HSE06 on r2SCAN+rVV10 geometries predicts that Hf0.5Zr0.5O2 with the monoclinic P21/c structure, Al acceptors on 12.5% of the cation sublattice, O-site vacancies (3.12%) providing charge compensation (Hf14Zr14Al4O62 SQS supercell, one configuration, matched to the polar phase's (001) plane at +2% biaxial strain, own lowest-energy orientation) (remark: not checked against measurements) has a calculated Eg (counting any defect levels) of 5.38 eV.
ωB97X-D3(BJ) predicts that the reactant-side complex (gas-phase ligand exchange, Ga(CH3)3 + Al(CH3)2Cl → Ga(CH3)2Cl + Al(CH3)3) (singlet state) has a d(Al–C) for the bond formed by the reaction of 2.09 Å and a Mayer bond order of the new Al–C bond made by the reaction of 0.65.
transition-state theory on r2SCAN+rVV10 (no better than guessing on published processes) gives the initial uptake of bis(ethylcyclopentadienyl)ruthenium after the inhibitor bis(dimethylamino)dimethylsilane (100 Pa; a layer with a one-molecule gap in each cell wherever it stays) on bare Ru(0001) versus amorphous Si3N4 with 4.3 NH2 and 4.3 NH per nm² (precursor at 10 Pa) (remark: this method missed its lab check on sticking probabilities; first steps on ideal surfaces, not a film's selectivity; one patch of a glass that a learned potential made; the slab has a lower form; this approach missed its lab check on selectivity; uptake on Ru(0001) may be too high; uptake on Si3N4 is rough) a log10 of the Ru(0001)/Si3N4 uptake rate ratio at 150 °C of 24.2, a log10 of the Ru(0001)/Si3N4 uptake rate ratio at 250 °C of 20.6 and a log10 of the Ru(0001)/Si3N4 uptake rate ratio at 350 °C of 18.1.
r2SCAN+rVV10 gives the reaction OH* + aniline → NHPh* + H2O on a-Si2N2O (NH2: 1.7 nm⁻², OH: 3.4 nm⁻², NH: 3.4 nm⁻²) (supercell area of 1.18 nm²) (remark: this method missed its lab check on barriers; its edge-sharing tetrahedra may be unusually reactive; one patch of a glass that a learned potential made; the slab has a lower form) an activation energy from the adsorbed state of 1.77 eV and an apparent activation energy relative to the separated reactants of 0.93 eV.